Simulation summary

crystal	space group	system	functional	remark	ionization potential (IP) [eV]
BeZnTe2	Pna21	(010) surface, 4.1 Å film	HSE06 hybrid DFT	-	6.31
TiVO4 (titanium vanadium oxide)	Pmc2_1, orthorhombic	(110) face, film thickness 10.4 Å	HSE06 hybrid DFT	-	7.02
BaHOBr	Pnma	(010) surface, 6.5 Å film	PBEsol+D3	-	5.73
KMnO4	Pnma	(001) surface, 11.1 Å film	HSE06 hybrid DFT	-	8.62
NaIBr3	P-1	(100) surface, 11.1 Å film	TM	-	6.33
Cs2AgGaCl6	Fm-3m	(110) surface, 10.8 Å film	r2SCAN meta-GGA	-	6.69
beta-Co2As2O7	-	(110) face, film thickness 9.9 Å	r2SCAN+rVV10	doubtful: the cells may differ in a second way, such as a distortion that only some of them made, so their differences needn't come from the stated change	6.39
KTe (potassium telluride)	P6_3/mmc, hexagonal	(11-20) face, film thickness 5.6 Å	N12	-	3.02
Pb4SSe3	P21/m	(001) surface, 12.1 Å film	HSE06 hybrid DFT	-	4.73
Mg2Cd3S3Te2	R3m	(11-20) surface, 6.4 Å film	WC	-	5.42
As1 Na1 O4 Zn1	I-4, tetragonal	(100) face, film thickness 7.7 Å	DFT (PBEsol)	-	7.10
Br2 F1 Y1	-	tellurium at the bromine position (Te_{Br}) in a sheet, 1 in every 18 substituted	DFT-LDA	-	6.58
Pb2 Se1 Sn1 Te2	P3m1, trigonal	(11-20) face, film thickness 8.9 Å	r2SCAN meta-GGA	-	4.74
Br6 Ge1 Pb2	P-31m, trigonal	nanosheet, 1 layer thick	rVV10	-	6.95
KBaHgSb (potassium barium mercury antimonide)	F-43m, cubic	(110) face, film thickness 14.4 Å	HSE06 hybrid DFT	-	3.26
As4 Ca5 P4	C2/m, monoclinic	(010) face, film thickness 18.1 Å	r2SCAN meta-GGA	-	3.78